First-principles data

| Compound | System | Theory | Remark | Result |
|---|---|---|---|---|
| hydroxylated (101) face of α-cristobalite SiO$_2$ with 4.9 OH nm⁻² present as single silanols | band of the Si-O stretch of OH bonded to Si (the lower in wavenumber of 2 such; 2 modes per cell) at the reacting site after the step O-Ru(C5H5)* + HCOOH → O-Ru(O2CH)* + CpH (earlier: RuCp2 binds at O-H and loses Cp as CpH), 1.6 nm² cell | rev-vdW-DF2 | the product may have lower forms | bond length averaged over the stretching bonds 1.642 Å |
| amorphous InGaZnO_x (In/Ga/Zn molar ratio 4/1/1) | In atom (with a share of the trapped electrons; neighbours O at 2.10, 2.13, 2.18 and 2.47 Å; H at 2.29 Å; nearest metal In at 3.18 Å; 1.85 Å from the defect) at an O vacancy holding one H (charge -1; as H on metal; the missing O was bonded to 4 In; nearest metals In at 1.9 Å, In at 1.9 Å, In at 2.2 Å, In at 2.7 Å and In at 3.9 Å) | LAK ΔSCF on r2SCAN geometries | not checked against measurements; a learned potential made the glass; it may ionize in a larger cell; metals trap two of the electrons, and in HSE06 such forms are almost never as stable as charge +1; without the cell's charged background, about 0.2 eV higher per unit of positive charge | In 3d chemical shift in binding energy, referenced to the average of all In sites in the defect-free film -0.23 eV |
| B1 MgO | scandium-fluorine pair (Sc$_{Mg}$–F$_{O}$), charge +1, spin 1/2, about C2v symmetry, nucleus: F with 5 Mg at 2.08 to 2.24 Å and 1 Sc at 2.26 Å, part of the defect, 2.26 Å from the atom with the most spin | DFT-HSE06 | in a test radical the isotropic part was over 25% off the all-electron value | ¹⁹F principal hyperfine coupling constant (smallest in magnitude) -22.1 MHz; ¹⁹F principal hyperfine coupling constant (intermediate in magnitude) -24.5 MHz; largest-magnitude ¹⁹F HFC tensor principal component 70.8 MHz; core contribution to the ¹⁹F Fermi-contact hyperfine coupling -15.9 MHz |
| the reaction Al(CH3CH(CH2)CH3)2F* → Al(CH3CH(CH2)CH3)2* + F* on Al-terminated NiAl(100) | - | rev-vdW-DF2 | this method missed its lab check | transition-state energy relative to the adsorbed reactant 0.50 eV; transition-state level on the energy profile, with the gas-phase reactant as zero -1.91 eV |
| bare Al(111) | ordered monolayer of the phosphonic acid C11H25O4P (R-PO(OH)2 → RPO3H* + ½ H2, R = 11-hydroxyundecyl) | r2SCAN+rVV10 on rev-vdW-DF2 geometries | not checked against measurements; a thicker slab binds a little more weakly; a small difference, which magnifies errors | grafting energy per additional molecule between grafting densities of 3.63 and 4.15 nm⁻² (negative = favourable) -3.5 eV; grafting energy per additional molecule between grafting densities of 4.15 and 4.84 nm⁻² (negative = favourable) -3.2 eV |
| Cl-modified GaAs(110) (1.5 Cl nm⁻² added to the bare surface) | recoil ejection of AsCl from the surface, kick along the outward normal to the group AsCl as a whole, which has 3 As-Ga bonds to the surface and whose As lies 1.99 Å below the highest atom, 1.35 nm² cell at 0 K | r2SCAN molecular dynamics | not checked against measurements; the threshold for a recoil of one of its atoms alone could be quite different | recoil ejection threshold 6.03 eV; recoil-threshold to frozen-atom-removal energy ratio 1.30 |
| shorted metal-ferroelectric-metal structure of Pca2_1 Hf$_{0.5}$Zr$_{0.5}$O$_2$(001) with O-terminated RuO$_2$(100) as top and bottom electrodes | 8 cation planes thick, ordered alloy, rutile RuO2 strained to fit the film, abrupt single-domain model, polarization counted from cubic fluorite, with 1/2 O removed and 1/2 F added for each outermost cation at its top interface, polarized away from the top interface | LDA on r2SCAN+rVV10 geometries | not checked against measurements; sensitive to spin | E$_⊥$ in the film (normal to the film plane, negative if opposing P) -5.9 MV/cm |
| glassy In$_2$O$_3$ | O atom (bonded to 4 In; 3.61 Å from the defect) at an O vacancy (charge +2; the missing O was bonded to 4 In; nearest metals In at 2.3 Å, In at 2.5 Å, In at 2.5 Å, In at 2.7 Å and In at 3.7 Å) | HSE06 on r2SCAN geometries | such values missed their lab check; a learned potential made the glass | ¹⁷O NMR quadrupolar coupling parameter C_Q 3.04 MHz |